[GGA-PBEsol] AuSbSn (R3), point defect Zn_Au (site 1 of 3), 1 in 12: substitution energy = 0.3 eV
[HSE06] MoSiV2(110) (Ama2), 3.8 Å film: density of states within about 0.2 eV of the Fermi energy = 0.670 states/eV per atom
[GGA-PBEsol] LuFe2 (P63/mmc), neutral Lu vacancy, 36-atom cell: average outward breathing displacement of the defect's nearest neighbours = -0.024 Å, maximum atomic displacement in the host lattice = 0.448 Å
[r²SCAN] Cu3SbSe4 (P-43m), point defect As_Sb, 1 in 4: lattice constant a = 5.632 Å, average distance from the impurity site to the 4 nearest atoms = 2.487 Å, relative change in mean atomic volume = -1.373 %
[LDA] As4Zr7 (P-1), neutral point defect As_i, 44-atom cell, Zr-rich (remark: doubtful: it includes the strain energy of another functional's geometry): defect formation enthalpy ΔH_f = 3.3 eV
[HSE06] Ag2As2CaLi2(11-20) (R-3m), 11.0 Å film (remark: doubtful: it includes the strain energy of another functional's geometry): surface energy σ = 0.8 J/m^2
[r²SCAN] Ag2GeMgO4 (I-4), point defect Au_Mg, 1 in 4: total spin magnetic moment of the cell = 0.999 Bohr magnetons, highest spin magnetic moment among all atomic sites = 0.198 Bohr magnetons
[r2SCAN+D3(BJ)] Hf3TaSe8, neutral Ta-on-Hf antisite (site 2 of 2) in a sheet, 36-atom cell, from the pure elements: defect formation enthalpy ΔH_f = 2.1 eV
[MS-B86bl] In3MgRhSc (Pmma), point defect Hf_Sc, 1 in 4 (remark: doubtful: it includes the strain energy of another functional's geometry): substitution energy = 1.2 eV
[GGA-PBEsol] Zr3Co2Zn (P4/mmm), neutral N interstitial, 24-atom cell, from the pure elements: defect formation enthalpy ΔH_f = -2.9 eV
[r²SCAN] Mg4SSe4Zn (P1): average volume per atom = 25 A^3/atom
[LDA] NiSb2(001) (Pa-3), 12.4 Å film: density of states within about 0.2 eV of the Fermi energy = 0.424 states/eV per atom